First-principles data

Within HSE06@PBE, the (001) surface of CaWO4 (space group I41/a) (8.6 Å film) is found to have an electron affinity of 3.05 eV. the (1 0 0) LiGaSSe surface (space group Pmn21) (9.7 Å thick) was studied in HSE06@PBE, where its electron affinity equals 3.47 eV. Within r2SCAN+D4, the (11-20) InGa2AsSb2 surface (space group P3m1) (8.8 Å thick) is found to have an electron affinity of 3.93 eV. the (1 0 0) ordered Sn0.5Si0.5O2 surface (space group I-4) (5.3 Å thick) was studied in r2SCAN+D3(BJ), where its electron affinity equals 5.07 eV. the (11-20) In2GaAlN4 surface (space group P3m1) (8.4 Å thick) was studied in HSE06@PBE, where its electron affinity equals 4.36 eV. Within r²SCAN, the (1 0 0) Ruddlesden–Popper KLaTiO4 surface (3.8 Å thick) is found to have an electron affinity of 1.58 eV. the (0 1 0) ordered Ga0.2Al0.8As surface (space group Cm) (8.0 Å thick) was studied in HSE06@PBE, where its electron affinity equals 3.86 eV. Within PBE, a sheet of 3R-WS2 (space group R3m) (5 layers) (remark: doubtful) is found to have an electron affinity of 4.02 eV. Within WC, a 2D form of WSeTe is found to have an electron affinity of 3.77 eV. A 2D form of alpha-SnO (space group P4/nmm) (3-layer stack) was studied in LDA, where its electron affinity equals 4.04 eV. Experiment gives SnO (P4/nmm) an electron affinity of 3.8 eV (printed film about 4 nm thick, UPS). Within vdW-DF2, the (0 1 0) TaVO5 surface (space group P21/m) (5.6 Å thick) is found to have an electron affinity of 5.05 eV. Within r²SCAN, the (1 0 0) Ga2AlSb3 surface (space group I-4m2) (8.8 Å thick) is found to have an electron affinity of 3.99 eV. A 2D form of Bi3SbS2Te4 (space group Cm) (2-layer stack) was studied in rVV10 (remark: doubtful), where its electron affinity equals 4.50 eV. Within PBEsol, the (10-10) Sc2GaN3 surface (space group P-3m1) (10.8 Å thick) is found to have an electron affinity of 3.27 eV. Within PBE, a 2D form of ordered In0.5Ga0.5S is found to have an electron affinity of 4.19 eV. Within r²SCAN, the (0001) ScInO3 surface (space group R-3) (14.3 Å thick) is found to have an electron affinity of 2.90 eV.